Simulation summary

Sr4Ca4La8In15Sn in R3m, no. 160
functional: DFT-r2SCAN
a-axis length: 11.17 Å
length of lattice vector c: 27.46 Å

SrSi2-type BaSi2, neutral interstitial potassium (K_i), 24-atom supercell, Si-rich conditions
functional: DFT (LDA)
remark: doubtful: it includes the strain energy of another functional's geometry
energy of formation: 3.5 eV

Au4Cu3Zn in C2/m, no. 12
functional: DFT-PBEsol
density of states within about 0.4 eV of the Fermi energy: 0.305 states/eV per atom

Au3Ag4In2 in C2/m, no. 12
functional: OFR2
theoretical electronic band gap: 0.0 eV

TiCu3(0001) in P6_3/mmc, no. 194, slab thickness = 8.3 Å
functional: optB86b-vdW
density of states within about 0.2 eV of the Fermi energy: 1.201 states/eV per atom

AgAlSe2 in P-4m2, Cd substituting for Ag, 1 in 8
functional: DFT-HSE06
remark: doubtful: it includes the strain energy of another functional's geometry
substitution energy: 1.0 eV

TiCo2NiSi5 in P3m1, no. 156, neutral nickel vacancy defect (Vac_Ni), 36-atom supercell
functional: DFT (LDA)
density of states within about 0.4 eV of the Fermi energy: 0.406 states/eV per atom

Cu2GeSSe2(100) in Cmc2_1, no. 36, slab thickness = 11.5 Å
functional: vdW-DF2
E_vac − E_CBM: 4.7 eV

Ba2ZrTiO6 in Fm-3m, no. 225, neutral interstitial lithium (Li_i), 40-atom supercell
functional: DFT-HSE06
theoretical gap between the highest occupied and lowest unoccupied levels: 0.000 eV

Zr5Pb3Se in P6_3/mcm, no. 193, sulfur substituting for selenium (S_Se), on 1 of 4 sublattice sites
functional: DFT-PBEsol
density of states within about 0.4 eV of the Fermi energy: 0.529 states/eV per atom

RbCaSb in P4/nmm, (100) surface, 8.0 Å film
functional: vdW-DF3-opt2
ionization energy: 3.7 eV

Ge6SSeTe4 in P1, no. 1, neutral tellurium vacancy defect (Vac_Te) (site 1 of 4), 24-atom simulation cell, with respect to the elemental phases
functional: DFT (LDA)
remark: doubtful: it includes the strain energy of another functional's geometry
energy of formation: 2.5 eV